Calculated properties

formula; space group; case; method; remark; result
Xe; Im-3m; at 1.5 GPa; r²SCAN+D3(BJ); -; atomic volume 49.5 Å^3/atom
YFeCd₅; P4/mmm; -; HSE06; not the ground state; magnetic moment per atom 0.00 μB per atom